r2SCAN+rVV10 gives La2MgSnO6 in P21/c a density of 6.68 g/cm³, an energy above competing phases of -21 meV/atom and a cohesive energy of 6.21 eV/atom.
r2SCAN, with faces that a learned potential relaxed and DFT didn't gives Zr$_{2}$RuSb$_{2}$ in F$\bar{4}$3m, no. 216 a formation energy of a 5 nm particle, from slabs that a learned potential relaxed and DFT didn't of -0.420 eV per atom.
GW (G₀W₀@r2SCAN) predicts that AgAlSn$_{2}$S$_{4}$ in P2$_{1}$/c, no. 14 (start: r²SCAN) has a theoretical band gap of 2.7 eV.
r2SCAN gives Hf$_{2}$PbB$_{3}$ in P$\bar{3}$m1, no. 164 an energy of formation of -0.8 eV per atom.
r2SCAN predicts that Ca$_{2}$DyTaO$_{6}$ in Pc, no. 7 has a density of 6.64 g/cm³ and an energy above competing phases of 13 meV/atom.
HSE06 gives NaAgBeSiS$_{4}$ in C222$_{1}$, no. 20 a theoretical band gap of 3.7 eV.
r2SCAN+U predicts that Zn$_{7}$OsW$_{8}$O$_{32}$ in P2, no. 3 has an energy of formation of -2.0 eV per atom.
r2SCAN+D4 gives LiUO$_{3}$F in Pnma, no. 62 a volume of 17 Å³ per atom.
r2SCAN gives Pd$_{4}$Pt$_{4}$Bi in I4/mmm, no. 139 a volume of 16 Å³ per atom.
r2SCAN predicts that W$_{4}$Rh in P4/mmm, no. 123 (spin-unpolarized) has a density of 17.91 g/cm³, a cohesive energy of 7.31 eV/atom and a states at Fermi level of 0.692 per eV per atom.
DD-r2SCANH with spin-orbit coupling predicts that CuZn$_{2}$ScO$_{4}$ in P$\bar{3}$m1, no. 164 has a theoretical band gap of 3.5 eV.
r2SCAN predicts that the MgNi$_{3}$N(100) surface in Pm$\bar{3}$m, no. 221 (spin-unpolarized) has a surface energy of 1.6 J/m².
r2SCAN gives Cs$_{2}$B$_{3}$C$_{13}$ in P6/mmm, no. 191 a volume of 15 Å³ per atom.
r2SCAN+rVV10 gives La3RhTe3 in I4132 an energy of formation of -1.3 eV per atom.
r2SCAN+rVV10 predicts that NaY$_{2}$I$_{2}$Cl in I4/mmm, no. 139 has a shear modulus of 13 GPa and a Young's modulus of 33 GPa.
r2SCAN+rVV10 predicts that RbDyTe2 in R-3m (remark: 4f moments left out) has a net moment of 0.0 μB per atom.
r2SCAN gives Lu$_{21}$In$_{6}$HfN$_{28}$ in R$\bar{3}$, no. 148 (remark: with spin-orbit coupling) an energy above competing phases of 51 meV/atom.
evGW0 gives Cu3Zn2SbO6 in C2/m a theoretical band gap of 2.0 eV.
HSE06 gives MgSeO$_{4}$ in Cmcm, no. 63 a theoretical band gap of 5.3 eV.
r2SCAN+rVV10 gives RhPSe in P213 a density of 7.21 g/cm³, an energy above competing phases of 19 meV/atom and a cohesive energy of 4.78 eV/atom. As measured, it has a density of 7.26 g/cm³ (pyrite type, 298 K, ordered, X-ray density).
r2SCAN+rVV10 gives BiS in P-3m1 a density of 7.25 g/cm³, an energy above competing phases of 40 meV/atom, a cohesive energy of 3.15 eV/atom and a states at Fermi level of 0.09 per eV per atom. In experiments on BiS (phase not stated), the density is 7.7 g/cm³.
r2SCAN gives the Na$_{3}$CuNb$_{4}$O$_{12}$(001) surface in P$\bar{1}$, no. 2 (on: cation) an adsorption energy of CO on a metal or metalloid ion of -1.19 eV, an adsorption energy of H2O on a metal or metalloid ion of -0.50 eV and an adsorption energy of CO on a metal or metalloid ion less that of H2O of -0.68 eV.
r2SCAN+rVV10 gives the Ag$_{3}$SbSe$_{2}$S$_{2}$(001) surface in C2, no. 5 a surface energy of 0.4 J/m².
DD-RSH-CAM with spin-orbit coupling gives Pb3Zr2TiO12 in P2/c a theoretical band gap of 2.5 eV.